Calculated properties

formula, symmetry, case, theory, remark, result
amorphous HfO2 with 6.7 F atoms/nm², -, "surface F atom (bonded to 2 Hf, and to Ti of the adsorbate; 1.7 Å below the adsorbate-free surface's top heavy atom) beside intact adsorbed TiCl4, adsorption density 0.84 nm⁻²", PBEsol ΔSCF on r²SCAN+rVV10 geometries, "its lab check passed, but had no case like this; one small patch, and a learned potential made the glass; the surface is metastable, as it has a lower form; a bond of the surface opens", "EB(F 1s) (adsorbate-free surface E_vac = 0, calibrated to one experimental line) 690.85 eV"
2H-MoS2 (P63/mmc) with N on 1.56% of the S sites (5.8×10²⁰ cm⁻³), -, "bulk layered crystal, periodic array of neutral dopants, at the undoped r2SCAN+rVV10 lattice, no spin-orbit coupling", LAK on r²SCAN+rVV10 geometries, "the same calculation in HSE06 missed its lab check; the mass is rough, as the band is strongly mixed", hole Drude effective mass 1.01 mₑ; Drude plasma frequency 0.887 eV
SiGe (F-43m) with Mg on 6.25% of the Ge sites (1.5×10²¹ cm⁻³), -, "ordered alloy, periodic array of neutral dopants, at the undoped r2SCAN lattice, no spin-orbit coupling", TASK on r²SCAN geometries, not checked against measurements; one dopant per cell can't show mixed charge states, number of delocalised holes introduced per dopant 2
gaseous In(NEtMe)2, -, name: bis(ethylmethylamido)indium, binary-encounter-Bethe (BEB) theory on G0W0 levels//ωB97X-D3(BJ), not checked against measurements, electron energy at the peak of the ionisation cross section 72 eV
wurtzite GaN, "P6_3mc, hexagonal", "gold-for-gallium substitution (Au_Ga), charge 0, spin 1, about Cs symmetry, nucleus: Ga with 4 N at 1.93 to 1.95 Å, 3.32 Å from the atom with the most spin, mean of 2 alike", HSE06, the ground state is unsure, site spin magnetisation (Voronoi-cell integration) -0.001 electrons; s-orbital spin population in the atom's PAW sphere -0.003 electrons; site-projected net spin of p character (PAW sphere) -0.005 electrons; d-projected spin magnetization within the atom's PAW sphere 0.006 electrons
alpha-quartz SiO2, "P3_221, trigonal", "tin-for-silicon substitution next to a sulfur-for-oxygen substitution (Sn_Si–S_O), overall spin moment 0 μB when the defect charge is +2, 1 μB when it is +1, metastable arrangement when it is +2", r2SCAN, it has rearranged away from the named sites; one charge is never the lowest (negative U); one charge would lose its carrier to a band; one vibration describes it poorly; such values missed their lab check, "effective phonon frequency ħΩ for charge state +2 in the +2/+1 configuration coordinate diagram 26 meV; Huang–Rhys factor on the q = +1 potential energy surface, starting from the q = +2 structure 160; effective phonon frequency ħΩ for charge state +1 in the +2/+1 configuration coordinate diagram 19 meV; photoluminescence linewidth at 0 K for recombination of a conduction-band electron with the defect in charge state +2 0.51 eV"
the gas-phase reaction Hf(CH3O)(MeCp)2(CH3) + SiH3NHSiH3 → Hf(N(SiH3)2)(CH3O)(MeCp)(CH3) + MeCpH, -, second reactant: a molecular model of an imide bridge; surface modeled: silicon nitride; MeCpH: 1-methylcyclopentadiene, ωB97M-V//ωB97X-D3(BJ), not checked against measurements, molar Gibbs energy change on reaction at 300 °C and a pressure of 1 bar 25.4 kJ/mol; molar Gibbs energy change on reaction at 400 °C and a pressure of 1 bar 22.6 kJ/mol
Ti, "P6_3/mmc, hexagonal", "freestanding 0.23-nm-thick (0001)-oriented thin film, 1 atom thick, at 300 K, current in the [11-20] direction", RPBE on rescaled r²SCAN geometries, not checked against measurements, ballistic electrical conductance per unit transverse length 5.21 G₀/nm; ballistic conductance per unit cross-sectional area 1.72 ×10¹⁵ S/m²; Sharvin conductance per unit area relative to the bulk value 2.78; CRTA conductivity divided by the bulk value at identical τ 4.07; majority-spin fraction of the ballistic conductance 77 %
saddle point for the gas-phase SiF3OH + H2O → SiF2(OH)2 + HF protonolysis reaction, -, on the singlet potential energy surface, ωB97X-D3(BJ), -, Si···F separation in the bond undergoing cleavage 1.96 angstrom; bond order (Mayer) of the Si–F bond undergoing cleavage 0.56; H···O separation in the bond undergoing cleavage 1.14 angstrom; bond order (Mayer) of the H–O bond undergoing cleavage 0.56; length of the forming Si–O bond 1.77 angstrom; Mayer bond order (MBO) of the Si–O bond being formed 0.85
a-InGaZnO4 cooled at a rate of 270 × 10¹² K/s, -, "O atom (bonded to 2 In and 2 Zn; 2.97 Å from the defect) at an O vacancy with one H 4.0 Å away (charge +1; as H on metal; the missing O was bonded to 1 In and 2 Zn; the metals nearest to the vacant site are Zn at 1.8 Å, In at 2.2 Å, Zn at 2.3 Å, In at 2.8 Å and Ga at 3.1 Å)", LAK on r²SCAN geometries, such values missed their lab check; a learned potential made the glass; includes a lasting rearrangement of the glass, NQCC C_Q for ¹⁷O 1.84 MHz
"protolysis of Ta(N(CH3)2)5 by CH3OH in the gas phase, giving Ta(N(CH3)2)4(CH3O) and HN(CH3)2", -, -, PW6B95-D3(BJ)//ωB97X-D3(BJ), the same calculation in ωB97M-V missed its lab check on activation energies, singlet TS enthalpy relative to isolated reactants (T = 298 K) -20.6 kJ/mol
amorphous InGaZnO_x (In/Ga/Zn molar ratio 3/2/1), -, "O atom (bonded to 1 In and 2 Ga at 1.84 to 2.21 Å), defect-free quenched configuration #6", r²SCAN with semicore states, such values missed their lab check; a learned potential made the glass, NQCC C_Q for ¹⁷O -5.14 MHz